Simulation summary

1. BiAsS₃ in #31: r²SCAN+D3(BJ) calculated density 5.260 g/cm³, average nearest-neighbor distance 2.444 angstrom, a-axis length 3.736 angstrom, length of lattice vector b 11.69 angstrom, cell parameter along the c axis 10.99 angstrom, average nearest-neighbor distance around As (CN = 3) 2.423 angstrom